r2SCAN+rVV10 with HSE06 band edges gives a lead chlorofluoride (001) [P4/nmm]/zinc gallate (100) [Fd-3m] junction a valence-band edge of PbClF above that of ZnGa2O4 of 0.516 eV and a conduction-band edge of PbClF above that of ZnGa2O4 of 0.384 eV.